{"compound": "Al1 As1 Ga3 P3", "space_group": "#25", "system": "point defect Zn_Al, 1-in-4 replacement", "method": "hybrid DFT (HSE06)", "remark": "doubtful: it includes the strain energy of another functional's geometry", "substitution energy [eV]": 1.70}
{"compound": "Al1 Nb2 Pt1 W4", "space_group": "#6", "method": "hybrid DFT (HSE06)", "remark": "doubtful: it includes the strain energy of another functional's geometry", "formation energy from the elements [eV atom⁻¹]": -0.13}
{"compound": "Ga4P3As", "space_group": "I-42m", "system": "Ge substituting for As, 1 in 4", "method": "DFT (r2SCAN)", "unit cell dimension a [Å]": 5.490, "c-axis lattice parameter [Å]": 11.08, "average distance from the dopant site to its 4 nearest neighbors [Å]": 2.424, "relative change in mean atomic volume [%]": 0.103}
{"compound": "TiMo2NbS8", "space_group": "Imm2", "system": "neutral S vacancy (site 3 of 4), 24-atom cell", "method": "GAM", "DOS within ~0.4 eV of E_F [states/eV per atom]": 0.349, "spin polarization near the Fermi level [%]": 25.09, "total magnetization of the cell [μ_B]": 2.209, "largest local magnetic moment (spin contribution) [μ_B]": 0.429}